DFT results

crystal	space group	case	method	remark	formation energy [eV]
lanthanum rhodium zinc silicide La2Rh3ZnSi4	P-4m2	neutral Zn-site vacancy, supercell size: 40 atoms, reference: pure elements	HSE06 hybrid DFT	doubtful: it includes the strain energy of another functional's geometry	1.5